According to HSE06 ΔSCF on r²SCAN+rVV10 geometries, a C atom (bonded to H, 2 C and Sc; C-C 1.41 Å, C-Sc 2.49 Å; one of 10 alike) of intact adsorbed ScCp3 on α-cristobalite SiO<sub>2</sub>(101) slab with single (Q3) silanols at a coverage of 4.9 nm⁻² (coverage 0.61 per nm²) (remark: not checked against measurements; partly dissociated, with a bond stretched by over 18%) has a core-level C 1s binding-energy shift (relative to C bonded to H, 2 C and Sc in gaseous ScCp3) of -0.28 eV.